ReWS2Te2 (P-6m2) was studied in SCAN, where its calculated energy band gap equals 0.00 eV.
Within DFT-PBEsol, antifluorite Rb2Se (Fm-3m) is found to have a calculated energy band gap of 1.81 eV.